First-principles data

At the DD-PBE0 level, missing oxygen atom in amorphous In-Ga-Zn oxide with In, Ga and Zn in the atomic ratio 1:2:1 (mean across samples, EF at CBM, reservoir ½O2) (remark: a learned potential made the glass; not checked against measurements) shows a formation energy at the most stable site (charge +2) of 3.31 eV and a formation energy at the most stable site (charge 0) of 2.60 eV.
According to DFT (PBEsol), S substituting for Si at the Σ11 (113)[1-10] symmetric tilt grain boundary in fluorite NiSi2 (one solute atom per 0.72 nm²) (remark: not checked against measurements) has a Rice-Wang change in the work of separation per solute atom (negative if embrittling) (solute at its most stable site on either fracture surface) of -0.57 eV.
According to rev-vdW-DF2, the reaction Ti(CH3CH(CH3)O)3(NH)* → Ti(CH3CH(CH3)O)3N* + H* on N/Ti-terminated TiN(100) (remark: this method missed its lab check) has an activation barrier from the adsorbed reactant of 1.46 eV.
According to CCSD(T)//ωB97X-D3(BJ), the gas-phase dissociative electron attachment e⁻ + GaCl(OMe) → GaCl⁻ + OCH3 (remark: not checked against measurements) has a thermochemical threshold energy at 0 K of 1.32 eV.
According to rev-vdW-DF2//r2SCAN+rVV10, the reaction Ru(tmm)(CO)3 → Ru(tmm)(CO)2* + CO* (Ru(tmm)(CO)3 = tricarbonyl(trimethylenemethane)ruthenium) at a full inhibitor layer of pyridine (bound by pyridine → C5H4N* + H*; 3.8 per nm²) on pristine C54-TiSi2(001) (slab cell with a surface area of 1.57 nm²) (remark: not checked against measurements; from a constrained structure, not a true saddle; the slab has a lower form; the top may be a constrained point on the way into the layer) has a transition-state energy (relative to the separated reactants) of 1.92 eV and a shift of the transition-state energy by the inhibitor (inhibited less uninhibited surface, each at its best site) of 4.18 eV.
According to hybrid DFT (HSE06), a regular Si-Si bond near the interface of SiO2 on Si(001) (model 3) (1.5 Å into the Si from interface 1, at a site bonded to 1 O + 3 Si) (remark: one site in one model; one charge is only metastable; this method missed its lab check) has a transition level above valence band of Si (+2/0) of -0.69 eV, a transition level below conduction band of Si (+2/0) of 1.82 eV, a transition level above valence band of amorphous SiO2 (+2/0) of 2.73 eV and a transition level below conduction band of amorphous SiO2 (+2/0) of 4.74 eV.
At the transition-state theory on optB88-vdW//r2SCAN+rVV10 (no better than guessing on published processes) level, the initial uptake of tetrakis(ethylmethylamido)hafnium after the inhibitor acetic acid (100 Pa; a layer with a one-molecule gap in each cell wherever it stays) on Cu(111) (clean) vs. a-SiO2 (4.1 OH nm⁻²) (precursor partial pressure 10 Pa) (remark: r2SCAN+rVV10 missed its lab check on sticking probabilities; first steps on ideal surfaces, not a film's selectivity; one patch of a glass that a learned potential made; the slab has a lower form; this approach missed its lab check on selectivity; uptake on Cu(111) is rough; uptake on SiO2 is rough) shows a log10 of the uptake rate on Cu(111) over that on SiO2 (150 °C) of -13.6.
According to transition-state theory on r2SCAN+rVV10, the reaction N-H* + Hf(NMe2)4 → N-Hf(NMe2)3* + HNMe2 (Hf(NMe2)4 = tetrakis(dimethylamido)hafnium) at a full inhibitor layer of bis(dimethylamino)dimethylsilane (bound by SiMe2(NMe2)2 + H* → SiC4H12N* + C2H7N; 2.0 per nm²), less one molecule per cell, on β-Si3N4(0001) with 6.0 OH and 6.0 NH per nm² (1.50 nm² cell, gas at 10 Pa) (remark: not checked against measurements; an unconfirmed saddle; other bonds change too; the slab has a lower form; with estimated vibrations) has a log10 of the net rate per site in s⁻¹, ignoring competing reactions (150 °C) of -11.8, a log10 of the net rate per site in s⁻¹, ignoring competing reactions (250 °C) of -10.1 and a log10 of the net rate per site in s⁻¹, ignoring competing reactions (350 °C) of -8.9.
At the LAK on r2SCAN geometries level, an O atom (bonded to 1 In, 1 Ga and 2 Zn; 2.43 Å from the defect) at an O vacancy (charge +2; the missing O was bonded to 2 In and 2 Zn; nearest metals In at 2.0 Å, Zn at 2.4 Å, In at 2.5 Å, Zn at 3.2 Å and Zn at 3.3 Å) in amorphous In-Ga-Zn-O (In:Ga:Zn = 1:1:2) (remark: such values missed their lab check; a learned potential made the glass; includes a lasting rearrangement of the glass) shows a quadrupole coupling C_Q of ¹⁷O of -2.83 MHz.
At the LAK on r2SCAN geometries level, a Zn atom (bonded to 4 O; 3.84 Å from the defect) at interstitial H (charge -1; as a hydroxyl; nearest metals Zn at 2.3 Å, Ga at 2.5 Å, Zn at 2.8 Å, Ga at 2.9 Å and Ga at 3.2 Å) in amorphous-phase InGaZnO4 (remark: such values missed their lab check; a learned potential made the glass; it may ionize in a larger cell; metals trap two of the electrons, and in HSE06 such forms are almost never as stable as charge +1; includes a lasting rearrangement of the glass) shows a quadrupole coupling C_Q of ⁶⁷Zn of -22.3 MHz.
According to r2SCAN-D4//ωB97X-D3(BJ), gaseous Ti(OH) (name: hydroxotitanium) (remark: not checked against measurements) has an anion vertical detachment energy of 0.62 eV.
At the r2SCAN+rVV10 level, an isolated Al adatom on free-standing 1H-phase monolayer MoS2 with one S vacancy in the top surface, strained biaxially by +2% (tensile) (remark: not checked against measurements; assumes that the spin changes freely) shows a barrier to pass through the sheet from where it lands (from above) of 3.14 eV and a barrier to pass through the sheet from where it lands (from below) of 2.52 eV.
At the rev-vdW-DF2 level, the reaction ring-C6* → chain-C6* on Si-terminated MnP-type RhSi(011) (axes b < a < c) (chain-C6: a chain of bare carbon atoms, ring-C6: a ring of bare carbon atoms) (remark: not checked against measurements) shows a reaction energy (each species adsorbed separately) of -0.59 eV.
According to r2SCAN on r2SCAN+rVV10 geometries, a Mo atom (in F4Mo; bonded to 4 F, and to 3 O of the surface) of the adsorbed product of the step O-H* + O-MoF5* → (O)2MoF4* + HF (earlier: MoF6 binds at O-H and loses F as HF) on hydroxylated α-Al2O3(0001), with 15.3 bridging OH per nm² (coverage 0.73 per nm²) (remark: the product may have lower forms; less sure, as electrons probably drifted into a level that the hole pulls down) has a Bader charge of Mo (with the core hole, counting its charge) of 2.69 e and an adsorbate's gain of Bader electrons with the core hole (which overstates the charge transfer) of 0.87.
According to transition-state theory on RPBE//r2SCAN+rVV10, the reaction PH3(g) → PH2* + H* (dissociative adsorption) at the two atoms of one dimer (bare Si and bare Si) on clean Si0.5Ge0.5(001)-2×1, strained to the lattice of Si (−2.0%) (2.36 nm² cell) (remark: r2SCAN+rVV10 missed its lab check on barriers; one random arrangement of the alloy) has a log10 of the rate constant of crossing the barrier in s⁻¹ (from the adsorbed state, 800 °C) of 9.0 and a log10 of the rate constant of crossing the barrier in s⁻¹ (from the adsorbed state, 1000 °C) of 9.5.
At the HSE06-D3(BJ)//r2SCAN+rVV10 level, the reaction In(CH3)3(g) + H* → In(CH3)2* + CH4(g) (exchange with a surface group; the molecule's C atom bonds to the surface group's H atom, and the rest of the molecule stays on the surface) at a surface N adatom on H-covered InN(0001)-2×2 with N adatoms (1.30 nm² cell) (remark: not checked against measurements) shows an adsorption energy before reaction (negative if bound) of -0.87 eV, a reaction energy (from the separated reactants to the separated products) of -0.90 eV, a reaction energy (from the separated reactants to the adsorbed products, before desorption) of -1.18 eV and a desorption energy of the gaseous product of 0.28 eV.
At the hybrid DFT (HSE06) level, the point defect Co_i in wurtzite gallium nitride in P6_3mc (total magnetic moment 3 μB for q = +2 and 2 μB for q = +1) shows a transition level above valence band (+2/+1) of 1.12 eV and a transition level below conduction band (+2/+1) of 2.09 eV.
According to RPBE on r2SCAN+rVV10 geometries, one Mn atom on free-standing pristine monolayer InSe (remark: the same calculation in r2SCAN+rVV10 missed its lab check) has a binding energy (at its deepest site, against the free atom, positive if bound) of 0.94 eV.
According to hybrid DFT (HSE06), an O vacancy with added S near the interface of amorphous Al2O3 on amorphous InGaZnO4 (0.6 Å into the amorphous Al2O3 from interface 1) (remark: one site in one model; a metastable level; the passivant doesn't stay bonded at the defect; includes a wider rearrangement of the stack; its depth differs with its charge; this method missed its lab check) has a transition level above valence band of amorphous InGaZnO4 (+4/+3) of 2.51 eV.
According to ωB97X-D3(BJ), gaseous GaCl(NH3)⁻ (doublet, in loosely held pieces, anion of: amminechlorogallium) (remark: the ion is at best metastable) has a zero-point energy of 1.005 eV, a lowest harmonic wavenumber of 71 cm-1 and a highest harmonic wavenumber of 3596 cm-1.
At the DFT (r2SCAN) level, the perfect screw dislocation in InAs in F-43m (Burgers vector 1/2⟨110⟩, line along ⟨110⟩, lowest core structure found, dipole array with cores 21 Å apart) (remark: not checked against measurements) shows a prelogarithmic elastic factor of 0.249 eV/Å and an excess volume per unit length of 2.8 Å³/Å.
At the PBE0-D3(BJ) level, the gas-phase reaction BEt3 + HF → BEt2F + C2H6 (remark: not checked against measurements; the barrier from the reactants' complex may be much higher) shows an activation enthalpy at 298 K (one step, from separated reactants) of 66.7 kJ/mol and an activation entropy at 298 K and 1 bar (one step, from separated reactants) of -142 J/(mol K).
At the optB88-vdW//rev-vdW-DF2 level, dissociation of adsorbed AlHBr2 into AlBr2* and H* on Al-terminated Al3Ti(110) (remark: this method puts whole depositions too far uphill) shows a reaction energy (each species adsorbed separately) of 0.05 eV.
According to HSE06 on r2SCAN geometries, an O atom (bonded to 4 Ga; 3.21 Å from the defect) at an O vacancy holding one H (charge -1; as H on metal; the missing O was bonded to 3 Ga; nearest metals Ga at 1.8 Å, Ga at 2.0 Å, Ga at 2.3 Å, In at 2.8 Å and Ga at 2.9 Å) in amorphous In-Ga-Zn-O (In:Ga:Zn = 1:4:1) (remark: such values missed their lab check; a learned potential made the glass; metals trap two of the electrons, and in HSE06 such forms are almost never as stable as charge +1; includes a lasting rearrangement of the glass) has a quadrupole coupling C_Q of ¹⁷O of -2.54 MHz.